First-principles data

BaCd2Se5Zn2 (space group P-4m2) by r2SCAN+rVV10 -> volume 26.3 Å³/atom
AgNaSb2 (space group Pna2_1), temperature: 300 by r²SCAN -> κL along the highest-κ direction at 300 K (r2SCAN, BTE) 1.10 W/m-K, κL (avg., isotopically pure, 300 K, r2SCAN-BTE) 0.89 W/m-K, 4ph scattering rate Γ_4ph normalised by the total rate for heat-carrying modes at 300 K (BTE with r2SCAN force constants) 8.1 %, phonon mean free path at 50% cumulative lattice thermal conductivity at 300 K (BTE, r2SCAN) 41.0 nm, r2SCAN phonon thermal conductivity in the a direction at 300 K from Boltzmann transport theory 0.76 W/m-K, BTE-calculated b-direction phonon thermal conductivity κph at 300 K in r2SCAN 0.81 W/m-K
MgCoCrS4 (space group Imma) by r²SCAN -> formation enthalpy -0.99 eV atom⁻¹
W2ReTc (space group Fm-3m), (331) surface by PBEsol -> surface energy γ 3.31 J/m^2
CsFeO2 (space group I-42d) by r2SCAN+U -> formation enthalpy -1.78 eV atom⁻¹
MoS2Se2W (space group P-6m2) by HSE06+D3 -> formation enthalpy -0.79 eV atom⁻¹
MgSi3P2 (space group I-4m2), (112) surface by r²SCAN -> surface energy γ 0.86 J/m^2
pyrargyrite Ag3SbS3 (space group R3c) by r2SCAN+rVV10 -> bulk modulus K 36 GPa
BaOs2Si2 (space group Pnma) by r²SCAN -> bulk modulus K 127 GPa
TcIrSi3 (space group Pbcn) by r²SCAN -> magnetic moment per atom 0.00 μB/atom
lutetium sesquisulfide (space group R-3c), temperature: 300 by r²SCAN -> κL along the highest-κ direction at 300 K (r2SCAN, BTE) 7.72 W/m-K, κL (avg., isotopically pure, 300 K, r2SCAN-BTE) 6.60 W/m-K, 4ph scattering rate Γ_4ph normalised by the total rate for heat-carrying modes at 300 K (BTE with r2SCAN force constants) 6.0 %, phonon mean free path at 50% cumulative lattice thermal conductivity at 300 K (BTE, r2SCAN) 117.5 nm, r2SCAN phonon thermal conductivity in the a direction at 300 K from Boltzmann transport theory 6.02 W/m-K, BTE-calculated b-direction phonon thermal conductivity κph at 300 K in r2SCAN 6.02 W/m-K
F6Rb3Tb (space group I4/mmm) by r²SCAN (remark: 4f levels left out) -> computed electronic band gap 5.62 eV
SiSe2 (space group I-42d) by r2SCAN with the gap of HSE06, with independent particles -> optical constant k of the film at 193 nm 2.13, 193 nm refractive index (RI) of the film 2.28
Os2RuZr6 (space group I4/mcm) by Meep, on r2SCAN -> wire-grid polarizer extinction ratio at 365 nm 36.1 dB, WGP transmittance at 365 nm 65 %
Li3TaTe4 (space group I-42m), temperature: 300 by r²SCAN -> c-axis κ_lat at 300 K from first-principles Boltzmann transport (r²SCAN) 1.07 W/m-K
Al2F24Ge4Hg9 (space group P-3) by r2SCAN+D4 -> volume 14.6 Å³/atom